Computed values

Crystal, Space group, Case, Functional, Remark, Result
a free-standing (0001) film of 6 cation layers cut from hexagonal (P-3m1) La2O3, -, "indexed on a 3.9 × 3.9 × 6.1 Å cell, 2×2 cell, bare, doped with 1 Si for La and 1 N for O per 53 Å² cell, dopants in the second cation layer", LDA on r2SCAN+rVV10 geometries, the same calculation in r2SCAN+rVV10 missed its lab check, Si segregation energy relative to the slab centre (negative if favourable) -0.166 eV per Si
amorphous Ga-Zn oxide (Ga:Zn = 5:1), -, "Ga atom (neighbours O at 1.87, 1.87 and 1.95 Å; H at 1.56 Å; nearest metal Ga at 3.03 Å; 1.56 Å from the defect) at an O vacancy holding one H (charge +1; as H on metal; the missing O was bonded to 2 Ga and 1 Zn; nearest metals Ga at 1.8 Å, Ga at 2.2 Å, Zn at 2.4 Å, Ga at 2.9 Å and Ga at 3.1 Å)", r2SCAN ΔSCF, "not checked against measurements; a learned potential made the glass; without the cell's charged background, about 0.2 eV higher per unit of positive charge", ΔBE(Ga 2p) relative to the Ga mean in the defect-free film 0.41 eV
3C-silicon carbide, No. 216, "Mn interstitial, charge +2, 5 unpaired electrons, no free-carrier scattering, 1e20 defects/cm³, 300 K, relaxation-time approximation", HSE06 (partly with r2SCAN force constants) + T-matrix and Boltzmann transport, the same calculation in r2SCAN missed its lab check on dopants that give free carriers; the defect's scattering is probably a little low; leaves out scattering by the defect's spin or reorientation; may not be converged in the phonon mesh, phonon frequency at 50% cumulative lattice thermal conductivity 2.1 THz; phonon MFP at 50% thermal conductivity accumulation 2300 nm
amorphous Ga-Zn-O with Ga:Zn = 1:5, -, "Zn atom (bonded to 4 O; 3.56 Å from the defect) at an O vacancy (charge +2; the missing O was bonded to 4 Zn; nearest metals Zn at 2.0 Å, Zn at 2.2 Å, Zn at 2.6 Å, Zn at 2.9 Å and Zn at 3.3 Å)", LAK on r2SCAN geometries, such values missed their lab check; a learned potential made the glass, ⁶⁷Zn quadrupolar coupling constant C_Q 22.8 MHz
wurtzite Al₀.₆₇Sc₀.₃₃N(0001) capacitor with short-circuited Pt(111) electrodes, -, "8 cation planes thick, ordered alloy with zigzag chains of the rarer cation, fcc Pt strained to fit the film, abrupt single-domain model, polarized from bottom to top, with one added N atom in the top electrode, one per 55 Å², neutral cell", spin-polarized r2SCAN+rVV10 on geometries relaxed without spin, not checked against measurements, "uncorrected E_form of the added N (reference N₂, 0 K) 0.71 eV"
amorphous phase of In-Ga-Zn-O with 2:1:3 cation stoichiometry, -, "In atom (with a share of the trapped electrons; neighbours O at 2.05, 2.18, 2.50 and 2.50 Å; nearest metal In at 2.72 Å; 1.36 Å from the defect) at an O vacancy holding one H (charge -1; as H on metal; the missing O was bonded to 2 In and 2 Zn; nearest metals In at 1.4 Å, In at 2.3 Å, Zn at 2.4 Å, Zn at 3.1 Å and Zn at 3.1 Å)", r²SCAN, "a learned potential made the glass; it may ionize in a larger cell; metals trap two of the electrons, and in HSE06 such forms are almost never as stable as charge +1", number of s electrons gained within the atom's sphere on introducing the defect 0.23
(530)[001] symmetric tilt CSL boundary (Σ = 17) in diamond-lattice Ge, -, -, HSE06, not checked against measurements, interfacial energy of the grain boundary 0.562 J m⁻²
the reaction CH3C(CH2)CH2* → CH2CCH2* + CH3* on Al/Cu-terminated η2-CuAl(001) (axes b < c < a), -, -, harmonic transition-state theory on optB88-vdW//rev-vdW-DF2, the same calculation in rev-vdW-DF2 missed its lab check on barriers, lg(k_fwd/s⁻¹) at 200 °C -4.3; lg(k_fwd/s⁻¹) at 300 °C -1.3; lg(k_fwd/s⁻¹) at 400 °C 0.9; log10 of the reverse reaction rate per site in s⁻¹ at unit coverages and 300 °C -3.9
the gas-phase ligand exchange SiH(CH3)2(N(CH3)2) + SiH4 → SiH2(CH3)(N(CH3)2) + SiH3CH3, -, -, transition-state theory with Eckart tunneling on r2SCAN-D4//ωB97X-D3(BJ), not checked against measurements, decadic logarithm of the reaction rate constant in cm³ per molecule per second at 100 °C in the high-pressure limit -49.4; decadic logarithm of the reaction rate constant in cm³ per molecule per second at 200 °C in the high-pressure limit -42.1; decadic logarithm of the reaction rate constant in cm³ per molecule per second at 300 °C in the high-pressure limit -37.2; decadic logarithm of the reaction rate constant in cm³ per molecule per second at 400 °C in the high-pressure limit -33.8
Na-doped monoclinic HfO₂ (P21/c) with Na on 6.25% of cation sites and charge-compensating vacancies on 4.69% of O sites, -, "stress-free, one quasi-random Hf30Na2O61 cell", PBEsol, -, "εr^S (static, mean) 17.4; lowest principal static dielectric constant at constant strain 15.0; median principal value of the static relative permittivity tensor, constant strain 18.3; largest principal static dielectric constant at fixed strain 18.9"
(0001)-oriented β-Si₃N₄ with 6.0 NH₂ and 6.0 NH surface species per nm², -, "band of the rock of NH2 bonded to Si (2 modes per cell) at the reacting site after the step N-H* + Si(nPr)(OMe)3 → N-Si(nPr)(OMe)2* + MeOH, 1.5 nm² cell", rev-vdW-DF2, not checked against measurements; the product may have lower forms, out-of-plane IR intensity per cell 24 km/mol
O atom adsorbed on Rh(211) at an O precoverage of 7.9 nm⁻², -, 1.78 nm² cell, optB88-vdW//rev-vdW-DF2, "the same calculation in rev-vdW-DF2 missed its lab check on clean surfaces; the layer rearranges into a higher form than its reference, and a lower one may exist; the clean surface's cell may differ in width", change in adsorption energy relative to the clean surface (positive = weaker binding) 0.83 eV
amorphous Ga-Zn-O with Ga:Zn = 2:1, -, "O atom (bonded to 1 Ga and 3 Zn; 3.40 Å from the defect) at interstitial H (charge -1; as H on metal; nearest metals Zn at 1.7 Å, Ga at 1.7 Å, Ga at 2.8 Å, Ga at 3.0 Å and Ga at 3.4 Å)", HSE06 on r2SCAN geometries, such values missed their lab check; a learned potential made the glass; usually not the lowest form at this charge, ¹⁷O quadrupole coupling C_Q (eQV_zz/h) 2.17 MHz
Ni adatom on Pt(100), -, -, r2SCAN+rVV10, this method missed its lab check on metal adatoms, "E_ads (vs. isolated atom, negative = bound) -4.885 eV"
interstitial H near the interfaces of the Si(001)/SiO₂/HfO₂ stack, -, "1.3 Å into the amorphous SiO2 from interface 1, the upper (001) face of Si against SiO2, bonded to 1 Si at charge +1, bonded to 1 Si at charge -1", HISS, one site in one model; its rebonding leaves an atom further out short of a bond; not converged with the cell's size; the same calculation in HSE06 missed its lab check, defect level (+1/-1) above EV of silicon 0.36 eV
elementary step MoF₆* → MoF₅* + F* on tetragonal MoSi₂(112) (Si termination) with N(CH₃)₂ pre-adsorbed at 3.2 per nm², -, 1.24 nm² cell, rev-vdW-DF2, this method missed its lab check on clean surfaces' barriers; the saddle is mainly another motion than the bond's breaking; the clean surface's value is doubtful; it binds differently on the clean surface, "ΔEa,app (covered − clean), with gas-phase reference states 0.11 eV"